Simulation summary

(10-1)-oriented Sc4SiTe3 surface [P2/c, no. 13] by r²SCAN => work function 3.53 eV
(10-10)-oriented Bi2CoSc6 surface [P-62m, no. 189] by r²SCAN => adsorption energy of whole NH3 in r2SCAN -0.98 eV
NpHo6O12 [R-3, no. 148] by r²SCAN (remark: 4f moments left out; the magnetic order is undecided) => largest atomic moment 1.02 μB, magnetisation 0.04 T, lead of parallel spins over the best other order 0.0 meV per magnetic atom
Mg2Si2AsP3 [C2, no. 5] by r²SCAN+rVV10 => net magnetic moment 0.00 μB per atom
BeHo5S4 [I4/m, no. 87] by r²SCAN+rVV10 => density 7.75 g/cm³, energy above competing phases 5 meV/atom, states at Fermi level 0.29 per eV per atom
(010)-oriented RhNi3Sc4 surface [Pmmm, no. 47], no spin by r²SCAN => surface energy 1.52 J/m²
SrGe3S4 [Pm] by r²SCAN+rVV10 => shear modulus 29 GPa, Young's modulus 71 GPa
Rh5InAl4 [P4/mmm] by r²SCAN => mean energy of a set of vacancies 1.07 eV
CoTmSi2 [Cmcm, no. 63] by r²SCAN => shear modulus 64 GPa, Young's modulus 167 GPa
Be2AuRu [P4/mmm, no. 123] by r²SCAN => net magnetic moment 0.00 μB per atom
YCo8O16P3F4 [P1, no. 1] by r²SCAN+U => largest atomic moment 2.85 μB, magnetisation 0.00 T, lead of parallel spins over the best other order -27.3 meV per magnetic atom
Ag3Ir [Cmmm, no. 65] by r²SCAN => bulk modulus 137 GPa
EuGe2-type SrGe2 by r²SCAN => density 5.08 g/cm³, energy above competing phases -46 meV/atom, cohesive energy 3.76 eV/atom, states at Fermi level 0.09 per eV per atom
(211)-oriented Lu2Ba2O5 surface [Ima2, no. 46] by r²SCAN => surface energy 0.98 J/m²
(10-10)-oriented Mo3CsTe3 surface [P6_3/m, no. 176] by r²SCAN+rVV10 => surface energy 0.27 J/m²
Ni2Zn3Ge [Fd-3m], (100) surface by the study of adsorption in HSE06 (starting from r²SCAN's structures) => adsorption energy of COOH by HSE06 -0.92 eV, adsorption energy of COOH less that of HCOO by HSE06 0.877 eV, adsorption energy of HCOO by HSE06 -1.80 eV
Sc4GeTe3 [Cmmm, no. 65] by r²SCAN => elongation of the equilibrium shape 1.07, flatness of the equilibrium shape 1.01, share of the equilibrium shape on its main form of face 68 %, mean surface energy of the equilibrium shape 0.502 J/m², formation energy of a 5 nm particle -1.154 eV per atom, sphericity of the equilibrium shape 0.81
WTiC2 [R-3m, no. 166] by r²SCAN => density 10.42 g/cm³, energy above competing phases 109 meV/atom, cohesive energy 7.47 eV/atom, states at Fermi level 0.29 per eV per atom
Tl3AgTe2 [P21/c] by HSE06 => calculated least direct gap 1.14 eV
Y6N5 [C2/m, no. 12] by r²SCAN => formation energy -1.77 eV per atom
TlPt8Ba3 [R3m, no. 160] by r²SCAN => formation energy -0.73 eV per atom
Ba3As2O6 [R-3m] by r²SCAN => formation energy -2.43 eV per atom
ordered Mg0.25Zn0.75O [Cm, no. 8] by DD-r²SCANH with spin-orbit coupling => excess of the least direct gap over the band gap by DD-r2SCANH 0.00 eV
YIrO4 [P21/c] by r²SCAN => bulk modulus 128 GPa
(10-1)-oriented SbTeSe3 surface [P2_1/m, no. 11] by r²SCAN+rVV10 (remark: perhaps lowered by a distortion) => surface energy 0.21 J/m²
Y6Bi17IrO36 [P1] by r²SCAN => shear modulus 26 GPa, Young's modulus 66 GPa
Ca2TiWO6 [P21/c] by r²SCAN => net magnetic moment 0.00 μB per atom
(100)-oriented SnNiLi2O4 surface [I-4m2, no. 119] by PET-MAD, on structures that it relaxed and DFT didn't (remark: on (100), N next to Sn, H to Ni) => barrier to splitting gaseous NH3 by a learned potential, which relaxed the structures 1.47 eV, barrier to splitting adsorbed NH3 by a learned potential, which relaxed the structures 2.39 eV, transition-state energy for splitting NH3 by a learned potential, which relaxed the structures 1.471 eV, energy of NH3's fragments side by side by a learned potential, which relaxed the structures 1.25 eV
ScZrN2 [P63/mmc] by HSE06 => calculated band gap 0.00 eV
arsenopyrite-type RuSbS, light: sun, lifetime: 1, gap: G0W0, bands: semilocal by a photovoltaic cell's simulation (drift-diffusion, with G0W0's gap and AMSET on r²SCAN's bands) => cell efficiency in sunlight 14.1 %, open-circuit voltage in sunlight 0.68 V, short-circuit current per watt in sunlight 272 mA/W, fill factor in sunlight 76 %
ordered Hg0.25Zn0.75S [P-43m, no. 215] by HSE06 with spin-orbit coupling where it matters, averaged at 300 K, over all directions => mean hole mass in HSE06 1.00 mₑ
Ga16Ir7Sc6 [Fm-3m, no. 225], neutral point defect V_Ga, Ga-rich by r²SCAN => formation energy 0.54 eV